{"formula": "CaRh6Se8", "sg": "R-3", "xc": "HSE06", "calculated VBM–CBM gap [eV]": 0.00}